## Bi2O2S [Pnnm], +1.5% biaxial strain in (100), no Poisson relaxation
r2SCAN meta-GGA results
remark: doubtful
hole conductivity effective mass (directional harmonic mean): 0.920 m_0

## BaSbO3 [C2/m], uniaxial strain ε = +2.25% along [001]
r2SCAN meta-GGA results
remark: doubtful
hole conductivity effective mass (directional harmonic mean): 0.631 m_0

## Cd2Sn2SiO8 [C2/m]
DFT (PBEsol) results
remark: doubtful
hole conductivity effective mass (directional harmonic mean): 1.468 m_0

## Cs2LiCoI6 (cesium lithium cobalt iodide) [P-3m1]
WC results
remark: doubtful
hole conductivity effective mass (directional harmonic mean): 3.607 m_0

## ZrGeSiN4 [Imma], biaxial ε_∥ = +1%, (001) plane
DFT (PBEsol) results
remark: doubtful: the gap is so narrow that the bands may be inverted
hole conductivity effective mass (directional harmonic mean): 0.723 m_0

## NaPbCoH6 (sodium lead cobalt hydride) [F-43m]
TASK results
remark: doubtful
hole conductivity effective mass (directional harmonic mean): 3.850 m_0

## Pb4H6Cl10Si4 [P-1], at a pressure of 4.5 GPa
rVV10 results
hole conductivity effective mass (directional harmonic mean): 0.523 m_0

## HfCl4 (hafnium chloride) [P2/c], biaxial ε_∥ = +1%, (001) plane
rev-vdW-DF2 results
remark: doubtful
hole conductivity effective mass (directional harmonic mean): 1.684 m_0

## C6H8B2Se4 [P-1]
r2SCAN+D3(BJ) results
remark: doubtful
hole conductivity effective mass (directional harmonic mean): 2.557 m_0

## ilmenite ZnSnO3, uniaxial strain ε = -3% along [0001]
TASK results
remark: doubtful
hole conductivity effective mass (directional harmonic mean): 3.382 m_0

## HfSn5N8 (hafnium tin nitride) [R-3m]
GLLB-SC results
remark: doubtful
hole conductivity effective mass (directional harmonic mean): 1.236 m_0

## InSc3STe5 [Cm]
r2SCAN+rVV10 results
hole conductivity effective mass (directional harmonic mean): 0.443 m_0
Voigt–Reuss–Hill shear modulus: 17.46 GPa
Young's modulus E in the Hill approximation: 43.27 GPa
ν (Hill average): 0.239

## C38H22 [P2_1/c]
rVV10 results
remark: doubtful: the cell isn't fully relaxed
hole conductivity effective mass (directional harmonic mean): 2.912 m_0

## TiMoNbO6 [P-31c]
r2SCAN meta-GGA results
remark: not the ground state; doubtful
hole conductivity effective mass (directional harmonic mean): 1.707 m_0

## C10H6S2 [P-1], at a pressure of 0.5 GPa
rVV10 results
remark: doubtful
hole conductivity effective mass (directional harmonic mean): 2.781 m_0

## ordered InSe0.5S0.5 [P2_1/m]
r2SCAN+D3(BJ) results
hole conductivity effective mass (directional harmonic mean): 0.289 m_0
Voigt–Reuss–Hill shear modulus: 15.34 GPa
Young's modulus E in the Hill approximation: 38.93 GPa